Calculated properties

| Formula | Case | Functional | Remark | Result |
|---|---|---|---|---|
| amorphous oxide with a metal composition of In:Ga:Zn = 2:1:1 | H atom (neighbours In at 1.81 Å (which has 4 O), In at 1.94 Å (5 O); nearest O at 2.56 and 2.64 Å) at an O vacancy holding two H (charge +2; as one H on metal and a hydroxyl; the missing O was bonded to 3 In; nearest metals In at 1.9 Å, In at 2.1 Å, In at 2.3 Å, In at 3.1 Å and Ga at 3.3 Å) | r2SCAN | such values missed their lab check, which had only other elements; a learned potential made the glass | C_Q (e²qQ/h) of ²H 0.061 MHz; electric field gradient asymmetry parameter 0.23 |
| CH3CHCH2 adsorbed on Ru(10-15) | - | RPBE//rev-vdW-DF2 | the same calculation in rev-vdW-DF2 missed its lab check on binding energies | free energy of adsorption with harmonic vibrational contributions at 200 °C and 10 Pa 0.30 eV; free energy of adsorption with harmonic vibrational contributions at 300 °C and 10 Pa 0.55 eV; free energy of adsorption with harmonic vibrational contributions at 400 °C and 10 Pa 0.80 eV |